LDA run on Hf2S5SeSn (#156) (remark: doubtful: it includes the strain energy of another functional's geometry) finished: formation energy = -1.24 eV per atom
PBEsol run on Pb3Hg5S7Se (P3m1) finished: formation energy = -0.22 eV per atom
MACE-MPA-0 (machine-learned potential) run on CdNRhSr2 (#123) finished: formation energy = -0.42 eV per atom
GAM run on F3O3Rb3Te (#146) finished: formation energy = -1.93 eV per atom
r²SCAN run on Ag5Cu4Ge2Sb (#156) (remark: doubtful: it includes the strain energy of another functional's geometry) finished: formation energy = 0.17 eV per atom
SevenNet-0 (machine-learned potential) run on Pd12Ta2V (#87) finished: formation energy = -0.38 eV per atom
r²SCAN run on Cu3Ir2Ni (#47) finished: formation energy = 0.11 eV per atom
PBEsol run on AuCu9Sn2 (#123) finished: formation energy = 0.00 eV per atom
PBEsol run on Ba2FeMoO6 (P4/mmm) finished: formation energy = -2.32 eV per atom
SCAN+rVV10 run on NTe (#63) (remark: doubtful: it includes the strain energy of another functional's geometry) finished: formation energy = 0.82 eV per atom
N12 run on MnNi6Zn (#123) (remark: doubtful: it includes the strain energy of another functional's geometry) finished: formation energy = -0.12 eV per atom
LDA run on Ba2AsH (P4/nmm) (remark: doubtful: it includes the strain energy of another functional's geometry) finished: formation energy = -0.93 eV per atom
PBEsol run on WPt2Co (Cmcm) finished: formation energy = -0.21 eV per atom
TM run on AlN5Nb3Zr (#44) (remark: doubtful: it includes the strain energy of another functional's geometry) finished: formation energy = -1.24 eV per atom
MS2 run on Al2Co3W (#123) (remark: doubtful: it includes the strain energy of another functional's geometry) finished: formation energy = -0.39 eV per atom
r²SCAN run on MgTe2Zr (#194) finished: formation energy = -0.94 eV per atom